Computed values

Q: What does DFT-PBEsol give for the (001) surface plane of orthorhombic ScTe₂ in #71 (slab thickness = 13.5 Å)?
A: The work function is 5.11 eV.

Q: What does DFT-r2SCAN give for the (001) surface plane of tetragonal Mo₅Al₃ in #140 (slab thickness = 4.4 Å)?
A: The work function is 4.17 eV.

Task: estimate the DFT-r2SCAN result for the (001) surface of BaCa in P4/nmm (9.0 Å film).
Answer: work function 2.22 eV

Task: estimate the GAM result for a slab cut parallel to the (0001) plane of Au₂In₃ (thickness ~13 Å, Cu replacing the outermost In atoms) (remark: doubtful).
Answer: work function 4.68 eV

Q: What does DFT-HSE06 give for the (100) surface plane of orthorhombic CaZn₂GaAl in #44 (slab thickness = 8.1 Å)?
A: The work function is 3.89 eV.

Task: estimate the HLE17 result for the (10-10) surface of GaAl5 in P-3m1 (7.4 Å film).
Answer: work function 4.91 eV

Q: What does DFT-r2SCAN give for the (100) surface of HfAgGe2 in P4/nmm (5.8 Å film)?
A: The work function is 4.43 eV.

Task: estimate the r2SCAN+rVV10 result for a two-dimensional structure of monoclinic ReOF₂ in #12 (2 layers thick) (remark: doubtful).
Answer: work function 7.15 eV

Task: estimate the DFT-PBEsol result for a slab cut parallel to the (112̄0) plane of BaAuGe (thickness t ≈ 9 Å (ordered-cell indices), La substitution at the outermost Ba sites).
Answer: work function 3.72 eV

Q: What does DFT-PBEsol give for the (010) surface plane of monoclinic Fe₄Pd₃Ni in #12 (slab thickness = 5.4 Å)?
A: The work function is 4.39 eV.

Q: What does r2SCAN+SOC give for the (010) surface plane of orthorhombic Au₇Zn₂Ga₂ in #44 (slab thickness = 18.5 Å)?
A: The work function is 4.76 eV.

Q: What does DFT-HSE06 give for the (112̄0) surface plane of rhombohedral BaNiSn₂ in #166 (slab thickness = 6.5 Å)?
A: The work function is 3.39 eV.

Q: What does HISS give for the (100) surface plane of tetragonal Hf₃Al₂ in #136 (slab thickness = 3.7 Å)?
A: The work function is 3.99 eV.

Q: What does optPBE-vdW give for the neutral Va_Ta defect (site 1 of 2) in a sheet of Ta₂W₂MoS₁₀ (simulation box of 30 atoms)?
A: The work function is 5.96 eV.

Q: What does BEEF-vdW give for the (110) surface plane of tetragonal Au₂AgZn in #123 (slab thickness = 10.4 Å) (remark: doubtful)?
A: The work function is 4.72 eV.

Task: estimate the DFT-PBEsol result for the (110) surface plane of monoclinic ordered Ba₀.₅Sr₁.₅Cu in #12 (slab thickness = 8.3 Å).
Answer: work function 2.60 eV

Task: estimate the r2SCAN+SOC result for the (100) surface plane of monoclinic Pt₇Ag₄ in #12 (slab thickness = 8.9 Å).
Answer: work function 4.67 eV

Q: What does HISS give for the (110) surface plane of orthorhombic Ni₅In₃Sn₂ in #63 (slab thickness = 7.9 Å)?
A: The work function is 4.41 eV.

Task: estimate the DFT-PBEsol result for the (100) surface plane of tetragonal TiCo₄Ge₆ in #121 (slab thickness = 9.1 Å).
Answer: work function 4.58 eV

Task: estimate the HSE12 result for the (10-10) surface of LaCu3Ge2 in P63/mmc (3.5 Å film) (remark: doubtful).
Answer: work function 3.78 eV

Q: What does optB86b-vdW give for a two-dimensional structure of monoclinic Hf₂TiSe₄Te₂ in #12 (1-layer slab)?
A: The work function is 5.19 eV.

Task: estimate the r2SCAN+rVV10 result for the (101̄0) surface plane of rhombohedral Sc₂Rh₄ZnSn in #166 (slab thickness = 3.8 Å).
Answer: work function 3.95 eV

Task: estimate the DFT-PBEsol result for the (010) surface plane of orthorhombic SrZn₂Al₅ in #71 (slab thickness = 7.3 Å).
Answer: work function 3.91 eV

Task: estimate the r2SCAN+SOC result for the (110) surface plane of cubic LaYAgZn in #216 (slab thickness = 7.7 Å).
Answer: work function 3.14 eV

Q: What does DFT-r2SCAN give for the (0001) surface plane of rhombohedral AgIn₁₂Bi₆ in #148 (slab thickness = 9.2 Å)?
A: The work function is 3.85 eV.

Task: estimate the DFT-PBEsol result for the (001) surface plane of orthorhombic WPt₂ in #63 (slab thickness = 11.3 Å).
Answer: work function 5.44 eV

Q: What does DFT-PBEsol give for the (11-20) surface of SrAs in P-6m2 (14.4 Å film)?
A: The work function is 2.58 eV.

Task: estimate the DFT-PBEsol result for the (110) surface of RuCoCuAl in F-43m (8.2 Å film).
Answer: work function 4.71 eV

Task: estimate the DFT-HSE06 result for the (101) surface of La2Cu2Ga in P4/mbm (3.5 Å film).
Answer: work function 2.73 eV

Task: estimate the DFT-PBEsol result for the (010) surface plane of monoclinic Pb₃SnSe₄ in #12 (slab thickness = 6.4 Å).
Answer: work function 3.99 eV

Task: estimate the DFT-HSE06 result for the (101̄1) surface plane of rhombohedral Cu₆Zn in #148 (slab thickness = 12.7 Å).
Answer: work function 4.16 eV

Q: What does DFT-PBEsol give for the (110) surface plane of tetragonal Co₅Ga₄Ge in #123 (slab thickness = 8.0 Å)?
A: The work function is 4.89 eV.